DFT results

r²SCAN+rVV10 predicts that barium zincate [P3121] has a depth of the in-gap state of the self-trapped hole of 0.79 eV and an EST(h⁺) of 0.28 eV. r²SCAN+rVV10 predicts that L-SbOF [Pnma] has a depth of the in-gap state of the self-trapped hole of 1.28 eV and an EST(h⁺) of 0.21 eV. DFT (r2SCAN) gives Zn2Ge3O8 [P4332] a depth of the in-gap state of the self-trapped hole of 1.82 eV and an EST(h⁺) of 0.673 eV. DFT (r2SCAN) predicts that LiZnBO3 [Cc] has a depth of the in-gap state of the self-trapped hole of 1.65 eV and an EST(h⁺) of 0.65 eV. DFT (r2SCAN) gives Hf3O3N2 [Cmcm] a depth of the in-gap state of the self-trapped hole of 0.73 eV and an EST(h⁺) of 0.16 eV. DFT (r2SCAN) predicts that tungsten trioxide [Pnma] has a depth of the in-gap state of the self-trapped hole of 1.28 eV and an EST(h⁺) of 0.426 eV. DFT (r2SCAN) gives InAlO3 [P63/mmc] a depth of the in-gap state of the self-trapped hole of 1.80 eV and an EST(h⁺) of 0.682 eV. DFT (r2SCAN) predicts that Hf7TiO16 [P-1] has a depth of the in-gap state of the self-trapped hole of 1.25 eV and an EST(h⁺) of 0.362 eV. DFT (r2SCAN) predicts that Sr2Al6O11 [Pnnm] has a depth of the in-gap state of the self-trapped hole of 2.74 eV and an EST(h⁺) of 1.217 eV. DFT (r2SCAN) gives strontium thioaluminate [Cccm] a depth of the in-gap state of the self-trapped hole of 1.05 eV and an EST(h⁺) of 0.18 eV. DFT (r2SCAN) predicts that CsSmO2 [P63/mmc] has a depth of the in-gap state of the self-trapped hole of 1.24 eV and an EST(h⁺) of 0.42 eV. DFT (r2SCAN) predicts that strontium arsenate [R-3m] has a depth of the in-gap state of the self-trapped hole of 2.97 eV and an EST(h⁺) of 1.14 eV. DFT (r2SCAN) predicts that monoclinic calcium gallate has a depth of the in-gap state of the self-trapped hole of 2.87 eV and an EST(h⁺) of 1.221 eV. DFT (r2SCAN) predicts that ordered Sr0.25Ca0.75O [Pm-3m] has a depth of the in-gap state of the self-trapped hole of 1.14 eV and an EST(h⁺) of 0.41 eV. r²SCAN+rVV10 gives Li4Sr3Si2N6 [C2/m] a depth of the in-gap state of the self-trapped hole of 0.64 eV and an EST(h⁺) of 0.02 eV. DFT (r2SCAN) predicts that CaSc2O4 [Pnma] has a depth of the in-gap state of the self-trapped hole of 1.28 eV, an EST(h⁺) of 0.26 eV and a depth of the small hole polaron state localised on oxygen of 1.28 eV. DFT (r2SCAN) gives tetracalcium trialuminate [I-43m] a depth of the in-gap state of the self-trapped hole of 2.07 eV and an EST(h⁺) of 1.006 eV. r²SCAN+rVV10 gives ScAsO3 [P21/m] a depth of the in-gap state of the self-trapped hole of 1.78 eV and an EST(h⁺) of 0.642 eV. r²SCAN+rVV10 gives In2TeS5 [P1] a depth of the in-gap state of the self-trapped hole of 0.85 eV and an EST(h⁺) of 0.34 eV. r²SCAN+rVV10 predicts that tetraphosphorus heptoxide [P21/c] has a depth of the in-gap state of the self-trapped hole of 1.78 eV and an EST(h⁺) of 0.602 eV. DFT (r2SCAN) gives Sc3BO6 [Cmc21] a depth of the in-gap state of the self-trapped hole of 1.83 eV and an EST(h⁺) of 0.56 eV. DFT (r2SCAN) gives orthorhombic indium vanadate a depth of the in-gap state of the self-trapped hole of 1.23 eV and an EST(h⁺) of 0.33 eV. DFT (r2SCAN) predicts that Ba5Al6O14 [Cmc21] has a depth of the in-gap state of the self-trapped hole of 1.98 eV, an EST(h⁺) of 0.83 eV and a depth of the small hole polaron state localised on oxygen of 1.98 eV. DFT (r2SCAN) gives Mg3WN4 [Pmn21] a depth of the in-gap state of the self-trapped hole of 0.46 eV and an EST(h⁺) of 0.12 eV.